Compound  Space group  System  Functional  Remark  Site spin magnetisation (Voronoi-cell integration) [electrons]
baddeleyite-type HfO2  -  N(i)-Si(Hf) complex, charge +2, spin 1/2, about C1 symmetry, nucleus: O with 3 Hf at 2.05 to 2.13 Å, 2.51 Å from the atom with the most spin  r²SCAN on HSE06 geometries  -  0.014
Si  -  Te(Si)-Au(Si) complex, charge 0, spin 1/2, about Cs symmetry, nucleus: Te with 3 Si at 2.56 to 2.57 Å and 1 Au at 2.75 Å, part of the defect, 2.75 Å from the atom with the most spin  DD-PBE0 on HSE06 geometries  -  0.009
4H-CSi  -  vanadium atom occupying a silicon lattice site adjacent to an aluminum atom occupying a silicon lattice site, 4H polytype, charge -1, spin 1/2, on the hexagonal site of Si and the quasi-cubic site of Si, about Cs symmetry, nucleus: Si with 4 C at 1.85 to 1.90 Å, 3.11 Å from the atom with the most spin, mean of 2 alike  DD-PBE0 on HSE06 geometries  -  0.009
monoclinic ZrO2  P21/c  Ni on Zr's site, charge -1, spin 1/2, about C1 symmetry, nucleus: Zr with 7 O at 2.05 to 2.30 Å, 3.8 Å from the atom with the most spin  DD-PBE0 on HSE06 geometries  -  -0.001
hexagonal La2O3  P-3m1, no. 164  Zr(La) center, charge 0, spin 1/2, about Cs symmetry, nucleus: La with 7 O at 2.34 to 2.77 Å, 6.4 Å from the atom with the most spin, mean of 2 alike  r²SCAN on HSE06 geometries  this charge is never the stable one  0.004